Computed values

When the (010) Ga3 In1 N2 Sb2 surface (Cm) (film thickness 7.6 Å) is calculated with r2SCAN+SOC, the EA is 4.0 eV.
We ran r2SCAN on the (001) Mo1 O3 Y1 surface (Pnma) (film thickness 10.4 Å) (remark: not the ground state) and found that its EA is 2.4 eV.
When the (11-20) Cd1 Hg1 Se1 Te1 surface (R3m) (film thickness 6.7 Å) is calculated with HSEsol, the EA is 4.2 eV.
When the (010) surface of K2BeO2 (P21/c) (11.5 Å film) is calculated with PBEsol, the EA is 1.3 eV.
When the (100) Cu1 Fr1 O1 surface (Cmcm) (film thickness 15.2 Å) is calculated with HSE06, the EA is 1.4 eV.
We ran PBEsol+D3 on the (100) Mg1 O2 Zn1 surface (Pna21) (film thickness 11.3 Å) and found that its EA is 3.4 eV.
We ran HSE06 on the (001) pyrite-type SnN2 surface (film thickness 10.2 Å) and found that its EA is 3.3 eV.
When the (10-10) Ca1 Mg2 S3 surface (P-3m1) (film thickness 9.8 Å) is calculated with N12, the EA is 3.1 eV.
We ran BEEF-vdW on the (100) Al1 As5 In4 surface (I-4) (film thickness 9.5 Å) and found that its EA is 4.0 eV.
We ran PBEsol on the (100) Ac1 O1 P1 Zn1 surface (P4/nmm) (film thickness 6.1 Å) and found that its EA is 3.1 eV.
When the (010) Cs2 Pd1 Te2 surface (Immm) (film thickness 8.2 Å) is calculated with r2SCAN, the EA is 2.7 eV.
We ran HSE06+D3 on a 2D sheet of Br6 Cd2 Sn1 (C2/m) (1-layer slab) and found that its EA is 3.4 eV.